[rSCAN] RhCo₃ (space group Pm-3m) (remark: doubtful: it includes the strain energy of another functional's geometry): total-energy difference E − E_Cmmm = -28.48 meV/atom